Calculated properties

With RPBE, we obtain for Co diffusion along the coincidence interface of Cu(111) with Al-terminated wurtzite AlN(0001) (13:9 lattice match, 13.9° rotation, strains of -2.2% and -2.2% in AlN) (remark: the same calculation in r2SCAN missed its lab check; an idealized interface) a ΔE_sub of Co relative to the most stable Co state there of 0.00 eV, a relative stability of the Co_Cu–V_Cu pair (energy above the most stable Co state there) of 0.94 eV and a ΔE of the Co interstitial or interstitialcy vs. the most stable Co configuration there of 1.57 eV.

With DFT (PBEsol), we obtain for Co diffusion in bulk hcp Ru (remark: the same calculation in r2SCAN missed its lab check) a ΔE_sub of Co relative to the most stable Co state there of 0.00 eV and a relative stability of the Co_Ru–V_Ru pair (energy above the most stable Co state there) of 3.02 eV.

With DFT (PBEsol), we obtain for Co diffusion along the Σ13 (510)[001] symmetric tilt grain boundary in fcc Cu (remark: the same calculation in r2SCAN missed its lab check) a ΔE_sub of Co relative to the most stable Co state there of 0.00 eV, a relative stability of the Co_Cu–V_Cu pair (energy above the most stable Co state there) of 0.09 eV and a ΔE of the Co interstitial or interstitialcy vs. the most stable Co configuration there of 0.02 eV.